Calculated properties

LAK run on La2Pd2GaAs (P-6m2) (remark: doubtful: it includes the strain energy of another functional's geometry) finished: heat of formation = -1.04 eV per atom
PET-OMat-S (machine-learned potential) run on tetragonal Ta3AuZn2 (P4/mmm, No. 123) finished: heat of formation = -0.01 eV per atom
DFT-PBEsol run on Y3Te2Se (P-3m1) finished: heat of formation = -1.53 eV per atom
DFT-PBEsol run on trigonal In3NSb2 (P3m1, No. 156) finished: heat of formation = 0.27 eV per atom
DFT (LDA) run on tetragonal WRh (P4/mmm, No. 123) finished: heat of formation = -0.21 eV per atom
r²SCAN+rVV10 run on hexagonal MoPtSe4 (P-6m2, No. 187) finished: heat of formation = -0.31 eV per atom
MACE-MPA-0 (machine-learned potential) run on cubic MnRhPtAl (F-43m, No. 216) finished: heat of formation = -0.73 eV per atom
PET-MAD-S 1.6 (machine-learned potential) run on orthorhombic Fr2PdPtH4 (Amm2, No. 38) finished: heat of formation = -0.38 eV per atom
DFT-r2SCAN run on cubic VCu (Pm-3m, No. 221) finished: heat of formation = 0.29 eV per atom
DFT-PBEsol run on orthorhombic CsMgCuSe2 (Cmme, No. 67) finished: heat of formation = -0.92 eV per atom
rVV10 run on rhombohedral Sn2SSeTe2 (R3m, No. 160) finished: heat of formation = -0.09 eV per atom
MS2 run on rhombohedral Pb3GeO8 (R-3, No. 148) finished: heat of formation = -1.14 eV per atom